Relaxed structures from a DFT study of a vacancy of Ti in TiO2 (P42/mnm)

They can include metastable forms and reference structures, such as a clean host or a free molecule. Learned potentials proposed many of the starting structures, and made any amorphous part.

A periodic cell (O96Ti47, charge -4), relaxed in HSE06:
143
Lattice="0 9.1924 8.8595 9.1924 0 -8.8595 0 9.1924 -8.8595" pbc="T T T"
Ti 9.187 9.172 -14.906
O 7.777 7.777 -14.756
O 8.308 5.496 -13.296
O 5.494 8.307 -13.295
O 8.283 10.1 -13.256
Ti 6.923 11.478 -13.251
Ti 9.143 4.557 -11.815
O 7.787 7.791 -11.793
Ti 4.544 9.149 -11.816
O 5.997 10.604 -11.803
O 7.779 12.386 -11.803
Ti 6.935 6.932 -10.361
Ti 6.878 11.492 -10.354
O 8.302 5.493 -10.331
O 5.493 8.305 -10.329
O 3.698 10.07 -10.344
O 8.285 10.104 -10.309
O 5.487 12.891 -10.344
O 8.312 14.684 -10.344
O 7.794 3.189 -8.86
Ti 4.614 4.697 -8.86
O 6.001 6.005 -8.86
O 3.194 7.789 -8.86
O 7.789 7.788 -8.86
Ti 4.617 9.194 -8.859
Ti 9.158 9.292 -8.86
O 5.977 10.603 -8.86
O 7.78 12.408 -8.86
Ti 9.17 13.748 -8.859
Ti 6.962 2.225 -7.408
O 5.484 3.712 -7.373
O 3.719 5.478 -7.375
O 8.302 5.493 -7.388
Ti 6.935 6.932 -7.358
Ti 2.227 6.955 -7.403
O 5.493 8.305 -7.39
O 3.698 10.07 -7.375
O 8.285 10.104 -7.41
Ti 2.261 11.449 -7.442
Ti 6.878 11.491 -7.365
O 5.487 12.891 -7.375
O 8.312 14.684 -7.376
Ti 6.938 16.126 -7.437
O 8.216 0.976 -7.197
O 0.976 8.216 -7.209
Ti 4.64 4.556 -5.961
O 5.95 1.423 -5.876
O 3.19 3.187 -5.911
O 7.769 3.242 -5.874
Ti 9.142 4.557 -5.904
O 1.425 5.949 -5.88
O 6.007 6.004 -5.908
O 3.242 7.766 -5.878
O 7.787 7.791 -5.927
Ti 4.544 9.149 -5.903
O 1.41 10.603 -5.893
O 5.997 10.604 -5.917
O 3.198 12.391 -5.876
O 7.779 12.386 -5.916
Ti 4.587 13.737 -5.914
O 5.99 15.183 -5.878
O 8.283 10.1 -4.463
Ti 2.283 11.49 -4.461
Ti 6.924 11.478 -4.468
Ti 2.371 16.026 -4.468
Ti 6.843 16.048 -4.479
Ti 2.281 2.296 -4.401
O 5.49 3.7 -4.426
O 3.698 5.492 -4.421
O 8.308 5.496 -4.423
Ti 2.371 6.835 -4.391
Ti 6.843 6.854 -4.379
O 0.899 8.291 -4.398
O 5.494 8.307 -4.425
O 3.694 10.075 -4.436
O 0.884 12.887 -4.434
O 5.49 12.892 -4.433
O 3.698 14.684 -4.438
Ti 0.033 9.17 -3.052
O 3.198 3.199 -2.983
O 5.99 5.991 -2.982
O 7.777 7.777 -2.963
Ti 4.645 9.249 -2.955
O 5.95 10.616 -2.984
O 7.769 12.434 -2.986
Ti 0.048 13.844 -2.954
O 1.426 15.142 -2.98
O 6.007 15.196 -2.952
O 3.242 16.959 -2.982
Ti 4.585 4.543 -2.946
O 1.409 5.998 -2.944
O 3.192 7.78 -2.944
O 1.406 10.601 -2.944
O 3.19 12.379 -2.949
Ti 4.641 13.748 -2.899
Ti 9.187 9.172 -2.813
O 8.216 10.168 -1.663
O 0.977 17.408 -1.651
O 0.879 3.702 -1.483
O 3.701 5.486 -1.479
Ti 2.234 6.951 -1.497
O 0.9 8.296 -1.472
O 5.488 8.311 -1.482
O 3.701 10.085 -1.471
Ti 6.963 11.418 -1.452
Ti 2.32 11.506 -1.484
O 0.89 12.893 -1.47
O 5.484 12.904 -1.486
O 3.719 14.671 -1.485
Ti 2.227 16.147 -1.457
Ti 2.261 2.256 -1.419
Ti 6.938 6.933 -1.423
O 1.476 1.477 0
O 3.209 3.209 0
Ti 0.022 4.613 0
Ti 4.544 4.663 0
O 1.399 5.991 0
O 5.979 5.979 0
O 7.714 7.715 0
O 3.201 7.792 0
Ti 4.57 9.158 0
O 1.403 10.596 0
O 6.006 10.591 0
O 3.18 12.375 0
O 1.403 15.193 0
O 0.879 3.702 1.483
O 3.701 5.486 1.479
Ti 2.234 6.951 1.497
O 0.9 8.296 1.472
O 5.488 8.311 1.482
O 3.701 10.085 1.471
Ti 2.322 11.508 1.481
O 0.89 12.893 1.47
O 1.409 5.998 2.943
O 3.192 7.78 2.943
O 1.406 10.601 2.945
Ti 4.644 9.249 2.955
Ti 0.048 13.844 2.954
Ti 0.034 9.17 3.052
O 0.899 8.291 4.398
O 3.693 10.075 4.436
O 0.884 12.887 4.434
O 1.41 10.603 5.893

A periodic cell (O96Ti47, charge -2), relaxed in HSE06:
143
Lattice="0 9.1924 8.8595 9.1924 0 -8.8595 0 9.1924 -8.8595" pbc="T T T"
O 7.784 7.768 -14.773
O 8.299 5.491 -13.284
O 8.292 10.002 -13.34
O 8.577 12.35 -12.444
O 6.015 10.591 -11.996
O 7.773 7.769 -11.827
Ti 9.113 9.179 -11.762
Ti 4.765 9.337 -11.836
O 5.5 8.323 -10.351
O 3.717 10.115 -10.36
O 8.3 5.501 -10.337
Ti 6.835 6.878 -10.322
O 8.369 10.007 -10.348
O 5.434 12.968 -10.329
O 8.245 14.668 -10.314
O 7.792 3.202 -8.897
O 5.987 6.006 -8.876
O 3.193 7.784 -8.856
O 7.76 7.793 -8.855
Ti 9.159 9.242 -8.923
Ti 4.627 9.301 -8.895
Ti 4.607 13.725 -8.906
Ti 4.622 4.565 -8.833
O 3.174 12.375 -8.842
Ti 9.114 13.674 -8.826
O 5.917 10.517 -8.699
O 7.859 12.448 -8.683
Ti 6.866 11.466 -7.524
O 8.306 0.886 -7.418
Ti 7.001 2.277 -7.416
O 5.482 3.705 -7.41
O 3.709 5.478 -7.381
O 8.274 5.525 -7.411
Ti 2.249 6.795 -7.436
Ti 6.879 6.992 -7.379
O 0.891 8.275 -7.408
O 5.452 8.264 -7.371
O 8.306 10.079 -7.381
O 5.456 12.886 -7.363
Ti 6.956 16.07 -7.373
O 3.661 10.073 -7.347
Ti 2.237 11.585 -7.335
O 8.317 14.717 -7.35
O 7.77 3.221 -6.024
Ti 9.103 4.755 -5.994
Ti 4.529 9.144 -5.983
O 6.034 1.403 -5.928
O 3.215 3.175 -5.899
Ti 4.673 4.636 -5.879
O 1.412 5.992 -5.904
O 6.007 6 -5.908
O 3.202 7.783 -5.888
O 7.76 7.81 -5.917
Ti 0.05 9.096 -5.864
O 1.394 10.577 -5.91
O 5.982 10.574 -5.876
O 3.092 12.41 -5.853
O 7.793 12.396 -5.873
Ti 9.154 13.723 -5.886
Ti 4.585 13.826 -5.928
O 5.995 15.181 -5.909
Ti 6.892 2.22 -4.516
O 3.71 5.481 -4.463
Ti 2.335 6.836 -4.472
O 0.918 8.268 -4.458
Ti 6.829 11.478 -4.532
O 5.488 17.468 -4.456
Ti 2.379 2.248 -4.41
O 0.894 3.711 -4.423
O 5.571 3.723 -4.418
O 8.295 5.565 -4.437
Ti 6.895 6.932 -4.4
O 5.484 8.299 -4.41
O 3.683 10.069 -4.417
O 8.298 10.083 -4.423
Ti 2.34 11.313 -4.407
O 5.458 12.879 -4.432
O 3.711 14.702 -4.43
Ti 6.859 16.064 -4.407
O 0.553 12.701 -4.347
O 3.2 3.182 -2.964
Ti 0.045 4.631 -3.004
O 1.409 5.988 -2.959
O 3.203 7.786 -2.953
Ti 4.65 9.175 -2.953
Ti 9.136 9.222 -2.972
O 5.985 10.585 -2.954
O 3.127 12.401 -2.985
Ti 4.505 13.768 -2.962
O 1.432 15.195 -2.986
O 5.995 15.189 -2.955
O 3.186 16.985 -2.97
Ti 4.635 4.533 -2.887
O 5.995 6.02 -2.95
O 7.783 7.791 -2.94
O 1.412 10.564 -2.936
O 7.786 12.396 -2.943
Ti 0.036 14.03 -2.845
Ti 6.912 11.554 -1.568
Ti 2.277 2.252 -1.458
O 0.901 3.707 -1.48
O 3.677 5.5 -1.475
Ti 2.349 6.947 -1.504
O 0.903 8.256 -1.477
O 5.471 8.297 -1.471
O 3.692 10.094 -1.479
O 8.295 10.083 -1.489
Ti 2.234 11.503 -1.457
O 0.893 12.936 -1.463
O 5.47 12.886 -1.494
O 3.699 14.686 -1.495
O 0.899 17.493 -1.485
Ti 6.796 6.908 -1.438
Ti 2.389 16.18 -1.448
Ti 0.008 4.599 -0.091
O 1.397 1.406 -0.012
O 1.391 5.983 0.01
O 5.992 6.007 0.013
O 3.17 7.772 0.014
O 7.774 7.782 -0.009
Ti 4.614 9.336 -0.001
O 1.398 10.613 0.001
O 5.981 10.59 -0.023
O 3.186 12.381 -0.008
O 1.426 15.209 -0.008
Ti 0.017 18.368 -0.009
Ti 2.279 6.859 1.413
O 0.865 3.715 1.476
O 3.677 5.493 1.505
O 0.897 8.273 1.511
O 5.484 8.307 1.477
O 3.705 10.093 1.483
Ti 2.324 11.545 1.515
O 0.937 12.914 1.514
O 3.192 7.79 2.947
Ti 4.597 9.096 2.906
Ti 0.05 9.208 2.904
O 1.407 10.606 2.947
O 1.387 5.939 2.984
Ti 2.326 6.983 4.44
O 0.897 8.298 4.421
O 3.695 10.083 4.411
O 1.409 10.601 5.912

A periodic cell (O96Ti47, charge -1, net moment 1 μB), relaxed in HSE06:
143
Lattice="0 9.1924 8.8595 9.1924 0 -8.8595 0 9.1924 -8.8595" pbc="T T T"
O 7.778 7.802 -14.751
O 8.302 5.515 -13.258
Ti 6.933 6.958 -13.271
O 8.243 10.092 -13.272
O 5.529 8.383 -13.234
O 7.905 12.497 -12.035
Ti 9.169 4.593 -11.845
O 7.798 7.794 -11.801
Ti 4.427 9.069 -11.773
Ti 9.133 9.315 -11.774
Ti 9.18 13.761 -11.775
O 5.776 11.027 -11.713
O 5.424 12.027 -10.979
O 5.494 8.34 -10.352
O 8.3 5.512 -10.333
Ti 6.933 6.913 -10.302
O 8.344 10.039 -10.338
O 3.656 10.064 -10.326
O 8.309 14.688 -10.333
O 7.798 3.198 -8.858
O 6 6.016 -8.868
O 3.164 7.767 -8.851
O 7.771 7.812 -8.856
Ti 4.659 9.276 -8.881
Ti 9.088 9.287 -8.883
O 3.221 12.37 -8.851
Ti 9.111 13.7 -8.879
O 7.781 16.977 -8.854
O 6.009 15.141 -8.84
O 5.893 10.535 -8.66
O 7.811 12.481 -8.716
Ti 6.944 2.311 -7.484
Ti 6.868 11.532 -7.529
O 8.293 0.893 -7.387
O 5.493 3.706 -7.414
O 3.705 5.497 -7.405
O 8.326 5.514 -7.397
Ti 2.384 6.934 -7.394
Ti 6.788 6.906 -7.379
O 0.883 8.316 -7.363
O 5.457 8.258 -7.35
O 8.29 10.101 -7.368
Ti 2.298 11.387 -7.372
O 5.457 12.929 -7.365
O 3.635 10.05 -7.336
O 8.311 14.726 -7.338
Ti 6.88 16.014 -7.347
O 7.823 3.234 -5.955
Ti 4.633 4.561 -5.952
O 6.007 1.426 -5.934
O 3.191 3.188 -5.907
O 1.408 5.999 -5.872
O 6.01 6.001 -5.914
O 3.187 7.776 -5.88
O 7.779 7.812 -5.907
Ti 0.03 9.181 -5.918
Ti 4.631 9.227 -5.863
Ti 9.167 9.182 -5.903
O 1.371 10.615 -5.889
O 5.976 10.593 -5.858
O 3.221 12.368 -5.897
O 7.785 12.405 -5.865
O 5.995 15.209 -5.877
Ti 4.632 13.711 -5.793
Ti 7.051 2.45 -4.459
O 5.511 3.735 -4.535
O 3.714 5.48 -4.451
O 8.343 5.565 -4.468
Ti 6.953 11.484 -4.528
O 0.973 12.947 -4.465
O 3.708 0.919 -4.413
Ti 2.33 2.319 -4.421
O 0.884 3.706 -4.416
Ti 7.008 6.868 -4.426
Ti 2.225 6.962 -4.44
O 0.892 8.307 -4.44
O 5.479 8.291 -4.408
O 3.698 10.065 -4.403
O 8.303 10.087 -4.421
Ti 2.284 11.594 -4.406
O 5.498 12.901 -4.394
O 3.695 14.676 -4.418
Ti 4.561 4.668 -3.088
O 3.145 3.213 -2.977
Ti 4.586 9.164 -2.981
O 1.393 10.618 -2.955
O 1.415 15.211 -2.955
O 3.177 16.977 -2.953
O 6.036 5.931 -2.942
O 1.424 5.989 -2.935
O 3.206 7.759 -2.933
O 7.767 7.781 -2.935
O 5.995 10.585 -2.921
O 3.195 12.38 -2.934
O 7.794 12.388 -2.941
Ti 4.638 13.872 -2.893
O 5.982 15.219 -2.946
Ti 6.88 11.465 -1.562
O 0.901 3.705 -1.471
O 3.876 5.32 -1.478
Ti 6.863 6.896 -1.484
Ti 2.181 6.969 -1.486
O 0.916 8.289 -1.469
O 5.49 8.27 -1.455
O 3.687 10.078 -1.458
O 8.3 10.081 -1.471
Ti 2.351 11.45 -1.477
O 0.889 12.902 -1.47
O 5.49 12.912 -1.478
O 3.69 14.685 -1.473
O 0.88 17.487 -1.47
Ti 2.279 2.352 -1.438
Ti 2.188 16.029 -1.404
O 1.396 1.424 0.005
Ti 0.042 4.652 0.001
O 1.437 5.995 -0.011
O 3.217 7.775 -0.002
Ti 4.622 9.179 0.032
Ti 9.115 9.15 0
O 1.393 10.611 0.011
O 6.003 10.597 -0.006
O 3.196 12.389 -0.003
Ti 4.549 13.749 -0.004
O 1.4 15.209 0.028
Ti 4.442 4.721 0.203
O 0.916 3.732 1.472
O 3.667 5.527 1.542
Ti 2.296 7.083 1.506
O 0.892 8.319 1.486
O 5.491 8.303 1.487
O 3.703 10.088 1.477
Ti 2.262 11.447 1.499
O 0.916 12.911 1.509
Ti 0.048 4.638 2.886
O 1.412 6.035 2.942
Ti 0.053 13.818 2.929
O 3.182 7.799 2.976
Ti 4.725 9.32 2.983
O 1.398 10.596 2.951
Ti 2.276 6.843 4.402
O 0.879 8.299 4.435
Ti 0.064 9.225 5.909
O 1.396 10.587 5.912

A periodic cell (O96Ti47, charge -2), relaxed in HSE06:
143
Lattice="0 9.1924 8.8595 9.1924 0 -8.8595 0 9.1924 -8.8595" pbc="T T T"
O 7.777 7.792 -14.766
O 8.298 5.513 -13.272
Ti 6.883 6.984 -13.257
O 8.256 10.056 -13.279
O 5.537 8.404 -13.24
Ti 7.015 11.567 -13.228
O 7.956 12.48 -12.067
Ti 9.113 4.629 -11.837
O 7.799 7.782 -11.81
Ti 4.422 9.186 -11.796
Ti 9.178 9.289 -11.774
O 5.767 11.003 -11.786
O 5.471 12.183 -11.085
O 5.501 8.357 -10.368
O 8.364 10.02 -10.353
O 8.293 5.505 -10.343
Ti 6.89 6.961 -10.306
O 3.661 10.087 -10.327
O 8.314 14.679 -10.347
O 7.796 3.188 -8.867
O 5.994 6.017 -8.881
O 3.174 7.777 -8.863
O 7.775 7.805 -8.87
Ti 4.672 9.286 -8.888
Ti 9.106 9.291 -8.888
O 3.209 12.359 -8.854
Ti 9.128 13.701 -8.884
O 6.012 15.128 -8.861
O 7.777 16.965 -8.861
Ti 4.598 4.582 -8.814
O 5.892 10.55 -8.677
O 7.831 12.479 -8.717
Ti 6.882 11.533 -7.534
O 8.297 0.882 -7.394
Ti 6.94 2.341 -7.42
O 5.498 3.701 -7.429
O 3.702 5.495 -7.424
O 8.314 5.505 -7.403
Ti 2.366 6.941 -7.422
Ti 6.833 6.9 -7.36
O 0.892 8.302 -7.37
O 5.469 8.264 -7.365
O 8.285 10.09 -7.387
Ti 2.334 11.406 -7.369
O 5.467 12.922 -7.368
O 8.314 14.726 -7.352
O 3.639 10.045 -7.343
Ti 6.933 16.051 -7.346
O 6.006 1.404 -5.958
O 7.83 3.205 -5.957
O 3.176 3.177 -5.928
Ti 4.558 4.564 -5.878
O 1.413 5.982 -5.886
O 6.004 6.009 -5.925
O 3.204 7.752 -5.888
O 7.779 7.801 -5.922
Ti 0.072 9.173 -5.885
Ti 4.654 9.203 -5.882
Ti 9.155 9.166 -5.898
O 1.377 10.606 -5.897
O 5.978 10.582 -5.865
O 3.224 12.356 -5.911
O 7.78 12.396 -5.878
O 5.989 15.208 -5.885
Ti 4.669 13.746 -5.788
O 5.535 3.714 -4.601
O 8.338 5.551 -4.477
O 0.913 8.282 -4.454
Ti 6.958 11.481 -4.527
O 0.992 12.95 -4.481
O 3.711 5.427 -4.443
Ti 6.954 6.801 -4.416
Ti 2.299 6.891 -4.441
O 5.483 8.282 -4.417
O 3.701 10.059 -4.411
O 8.296 10.076 -4.433
Ti 2.317 11.571 -4.408
O 5.502 12.895 -4.404
O 3.7 14.676 -4.427
O 3.074 3.196 -3.013
Ti 4.606 4.469 -2.988
O 6.043 5.923 -2.955
O 7.775 7.775 -2.953
Ti 4.601 9.176 -2.989
O 1.4 10.612 -2.972
O 1.428 15.216 -2.97
O 5.978 15.223 -2.962
O 3.188 17.014 -2.968
O 1.426 5.968 -2.945
O 3.216 7.737 -2.947
Ti 9.175 9.12 -2.937
O 5.993 10.575 -2.927
O 3.206 12.379 -2.948
O 7.789 12.38 -2.948
Ti 0.011 13.769 -2.919
Ti 4.619 13.852 -2.871
Ti 2.214 2.35 -1.457
O 0.884 3.695 -1.472
O 3.876 5.302 -1.48
Ti 6.829 6.848 -1.459
Ti 2.206 6.946 -1.495
O 0.933 8.27 -1.483
O 5.491 8.257 -1.469
O 3.689 10.068 -1.476
O 8.292 10.068 -1.477
Ti 2.361 11.444 -1.453
Ti 6.87 11.462 -1.533
O 0.903 12.904 -1.479
O 5.496 12.907 -1.487
O 3.695 14.69 -1.488
O 0.877 17.48 -1.482
Ti 2.22 16.051 -1.436
O 1.385 1.409 -0.001
Ti 0.015 4.643 0.008
O 1.432 5.981 -0.02
O 3.217 7.758 -0.015
Ti 4.647 9.174 0.023
Ti 9.12 9.194 0.023
O 1.396 10.607 -0.011
O 6.001 10.585 -0.019
O 3.199 12.38 -0.018
O 1.412 15.216 0.004
Ti 4.444 4.69 0.2
O 0.913 3.725 1.465
O 3.669 5.51 1.528
Ti 2.275 7.056 1.485
O 0.892 8.309 1.473
O 5.489 8.292 1.47
O 3.701 10.08 1.46
Ti 2.285 11.476 1.505
O 0.921 12.914 1.495
Ti 0.051 4.587 2.909
O 1.411 6.031 2.936
O 1.373 10.591 2.917
Ti 0.056 13.824 2.932
O 3.194 7.786 2.952
Ti 4.692 9.317 2.962
Ti 2.302 6.857 4.387
O 0.878 8.296 4.42
O 3.66 10.084 4.394
O 0.854 12.881 4.422
Ti 2.208 11.479 4.458
O 1.376 10.573 5.907

A periodic cell (O96Ti47, charge -1, net moment 1 μB), relaxed in HSE06:
143
Lattice="0 9.1924 8.8595 9.1924 0 -8.8595 0 9.1924 -8.8595" pbc="T T T"
O 7.785 7.77 -14.772
O 8.3 5.493 -13.285
O 8.293 10.005 -13.338
O 8.58 12.355 -12.445
O 6.013 10.592 -11.996
O 7.776 7.77 -11.826
Ti 9.119 9.183 -11.762
Ti 4.764 9.335 -11.834
O 5.503 8.324 -10.351
O 3.718 10.117 -10.36
O 8.301 5.502 -10.338
Ti 6.844 6.887 -10.329
O 8.373 10.01 -10.348
O 5.438 12.971 -10.33
O 8.246 14.673 -10.315
O 7.795 3.204 -8.897
O 5.989 6.008 -8.874
O 3.196 7.787 -8.854
O 7.764 7.795 -8.856
Ti 0.019 9.19 -8.864
Ti 9.165 9.248 -8.924
Ti 4.628 9.302 -8.893
Ti 4.617 13.731 -8.91
Ti 4.618 4.574 -8.843
O 3.176 12.378 -8.843
Ti 9.113 13.682 -8.828
O 5.918 10.518 -8.7
O 7.864 12.451 -8.685
Ti 6.87 11.467 -7.525
O 8.306 0.888 -7.418
Ti 6.995 2.285 -7.413
O 5.485 3.705 -7.41
O 3.711 5.48 -7.381
O 8.274 5.527 -7.412
Ti 2.252 6.802 -7.434
Ti 6.876 6.986 -7.389
O 0.894 8.277 -7.407
O 5.456 8.266 -7.371
O 8.306 10.081 -7.381
O 5.461 12.886 -7.364
O 8.318 14.719 -7.35
Ti 6.952 16.07 -7.377
O 3.663 10.076 -7.347
Ti 2.241 11.581 -7.339
O 7.773 3.224 -6.024
Ti 9.104 4.754 -5.995
Ti 4.535 9.149 -5.978
O 6.036 1.403 -5.926
O 3.218 3.179 -5.899
Ti 4.669 4.618 -5.888
O 1.413 5.991 -5.904
O 6.007 6.001 -5.907
O 3.205 7.785 -5.89
O 7.765 7.812 -5.918
Ti 0.051 9.096 -5.866
O 1.395 10.58 -5.91
O 5.983 10.576 -5.877
O 3.097 12.412 -5.854
O 7.797 12.397 -5.874
Ti 9.159 13.728 -5.886
Ti 4.584 13.818 -5.931
O 5.997 15.182 -5.91
Ti 6.898 2.217 -4.51
O 3.709 5.483 -4.463
Ti 2.339 6.836 -4.466
O 0.922 8.268 -4.459
Ti 6.845 11.471 -4.531
O 5.49 17.469 -4.456
Ti 2.373 2.247 -4.415
O 0.897 3.711 -4.424
O 5.572 3.723 -4.42
O 8.297 5.569 -4.438
Ti 6.877 6.936 -4.408
O 5.487 8.3 -4.413
O 3.685 10.071 -4.418
O 8.298 10.086 -4.424
Ti 2.341 11.316 -4.41
O 5.462 12.88 -4.431
O 3.713 14.704 -4.43
Ti 6.861 16.065 -4.414
O 0.555 12.704 -4.347
O 3.201 3.185 -2.964
Ti 0.04 4.629 -3
O 1.41 5.989 -2.959
O 5.997 6.02 -2.953
O 3.207 7.787 -2.955
Ti 9.149 9.213 -2.968
O 5.986 10.585 -2.955
O 3.132 12.402 -2.984
Ti 4.523 13.769 -2.969
O 1.435 15.199 -2.984
O 5.996 15.189 -2.955
O 3.192 16.988 -2.97
Ti 4.642 4.534 -2.892
O 7.785 7.794 -2.94
Ti 4.641 9.186 -2.941
O 1.415 10.567 -2.937
O 7.79 12.396 -2.944
Ti 0.031 14.041 -2.852
Ti 6.914 11.549 -1.563
Ti 2.289 2.263 -1.463
O 0.904 3.708 -1.48
O 3.679 5.504 -1.477
Ti 2.349 6.945 -1.498
O 0.908 8.258 -1.477
O 5.475 8.298 -1.472
O 3.696 10.094 -1.482
O 8.296 10.087 -1.489
Ti 2.23 11.527 -1.467
O 0.896 12.939 -1.465
O 5.476 12.887 -1.494
O 3.704 14.688 -1.492
O 0.902 17.496 -1.487
Ti 6.807 6.922 -1.44
Ti 2.39 16.179 -1.447
Ti 0.011 4.597 -0.087
O 1.399 1.408 -0.011
O 1.394 5.985 0.007
O 5.994 6.01 0.013
O 3.174 7.775 0.014
O 7.777 7.785 -0.01
Ti 4.612 9.333 0.004
O 1.401 10.616 0.002
O 5.983 10.592 -0.025
O 3.19 12.385 -0.009
O 1.428 15.213 -0.009
Ti 2.284 6.858 1.419
O 0.869 3.718 1.475
O 3.678 5.496 1.505
O 0.9 8.273 1.51
O 5.486 8.309 1.475
O 3.706 10.097 1.484
Ti 2.318 11.54 1.505
O 0.94 12.915 1.512
O 3.195 7.792 2.947
Ti 4.601 9.101 2.91
Ti 0.046 9.196 2.906
O 1.407 10.607 2.946
O 1.389 5.943 2.983
Ti 2.339 6.979 4.442
O 0.9 8.3 4.422
O 3.695 10.085 4.41
O 1.409 10.603 5.911

A periodic cell (O96Ti47, charge -3, net moment 1 μB), relaxed in HSE06:
143
Lattice="0 9.1924 8.8595 9.1924 0 -8.8595 0 9.1924 -8.8595" pbc="T T T"
O 7.783 7.77 -14.777
O 8.28 9.998 -13.35
O 8.302 5.494 -13.285
Ti 6.875 6.895 -13.263
O 8.574 12.352 -12.446
O 6.019 10.593 -11.993
O 7.773 7.769 -11.828
Ti 9.143 9.202 -11.761
Ti 4.765 9.34 -11.839
O 5.504 8.326 -10.351
O 3.722 10.112 -10.361
O 8.303 5.503 -10.337
Ti 6.851 6.875 -10.321
O 8.38 10.015 -10.344
O 5.437 12.97 -10.33
O 8.245 14.673 -10.313
O 7.79 3.206 -8.899
O 5.993 6.012 -8.873
O 3.195 7.787 -8.856
Ti 0.017 9.194 -8.858
Ti 9.166 9.236 -8.925
Ti 4.637 9.295 -8.9
Ti 4.592 13.708 -8.906
O 7.761 7.794 -8.85
O 3.178 12.378 -8.845
Ti 9.118 13.673 -8.827
O 5.918 10.52 -8.7
O 7.863 12.445 -8.682
Ti 6.868 11.467 -7.522
O 8.301 0.889 -7.426
Ti 6.992 2.293 -7.414
O 5.501 3.717 -7.398
O 3.721 5.495 -7.368
O 8.276 5.527 -7.409
Ti 2.255 6.799 -7.433
Ti 6.87 6.986 -7.376
O 0.892 8.274 -7.411
O 5.452 8.267 -7.368
O 3.662 10.074 -7.35
O 8.291 10.072 -7.366
O 5.463 12.89 -7.368
Ti 6.949 16.071 -7.372
Ti 2.25 11.575 -7.326
O 8.32 14.718 -7.348
O 7.777 3.219 -6.023
Ti 9.104 4.758 -5.994
Ti 4.528 9.154 -5.977
O 6.032 1.408 -5.93
O 3.226 3.184 -5.873
Ti 4.659 4.62 -5.892
O 1.418 5.989 -5.905
O 6.009 6.002 -5.901
O 3.201 7.789 -5.886
O 7.758 7.808 -5.91
Ti 0.065 9.11 -5.862
O 1.391 10.577 -5.929
O 5.98 10.58 -5.875
O 3.102 12.418 -5.886
O 7.798 12.396 -5.872
Ti 9.156 13.729 -5.891
Ti 4.582 13.841 -5.939
O 5.999 15.184 -5.914
Ti 6.898 2.214 -4.514
Ti 2.392 2.279 -4.466
O 3.712 5.488 -4.455
Ti 2.342 6.832 -4.471
O 0.91 8.252 -4.47
Ti 6.819 11.496 -4.531
O 5.491 17.471 -4.457
O 0.895 3.716 -4.419
O 5.578 3.724 -4.412
O 8.299 5.565 -4.438
Ti 6.904 6.924 -4.405
O 5.485 8.3 -4.409
O 3.697 10.071 -4.418
O 8.296 10.081 -4.418
Ti 2.346 11.33 -4.376
O 5.473 12.889 -4.439
O 3.723 14.721 -4.441
O 0.551 12.703 -4.348
O 3.143 12.444 -3.066
O 3.203 3.185 -2.958
Ti 0.042 4.637 -3.003
O 1.41 5.991 -2.956
O 3.202 7.79 -2.953
Ti 4.654 9.17 -2.96
Ti 9.146 9.22 -2.979
O 1.377 10.525 -3.019
O 5.986 10.589 -2.954
Ti 4.516 13.783 -2.964
O 1.437 15.195 -2.985
O 5.999 15.194 -2.956
O 3.19 16.984 -2.967
Ti 4.644 4.526 -2.895
O 5.997 6.019 -2.947
O 7.786 7.792 -2.938
O 7.787 12.398 -2.941
Ti 0.046 14.022 -2.83
Ti 6.922 11.542 -1.568
Ti 2.272 2.242 -1.491
O 0.901 3.71 -1.48
O 3.677 5.507 -1.475
Ti 2.361 6.936 -1.502
O 0.907 8.26 -1.474
O 5.475 8.296 -1.47
O 3.703 10.086 -1.477
O 8.29 10.085 -1.488
Ti 2.274 11.504 -1.482
O 5.467 12.885 -1.495
O 0.882 12.952 -1.462
O 3.702 14.684 -1.49
O 0.902 17.486 -1.484
Ti 6.801 6.907 -1.433
Ti 2.374 16.196 -1.447
Ti 0.022 4.589 -0.083
O 1.395 1.401 -0.023
O 1.392 5.986 0.008
O 5.994 6.009 0.012
O 3.168 7.777 0.017
O 7.776 7.784 -0.01
Ti 4.622 9.329 -0.001
O 5.98 10.595 -0.022
Ti 4.612 13.754 0.015
O 1.432 15.209 -0.004
O 1.375 10.573 0.093
O 3.226 12.413 0.07
Ti 2.267 6.875 1.415
Ti 2.294 11.516 1.426
O 0.862 3.72 1.469
O 3.682 5.502 1.499
O 0.891 8.256 1.526
O 5.486 8.308 1.477
O 3.712 10.089 1.487
O 0.933 12.917 1.518
O 3.19 7.794 2.947
Ti 4.59 9.108 2.909
Ti 0.044 9.228 2.911
O 1.394 5.936 2.988
O 1.402 10.601 2.977
Ti 2.33 6.983 4.441
O 0.898 8.293 4.43
O 3.703 10.08 4.411
O 1.406 10.597 5.924
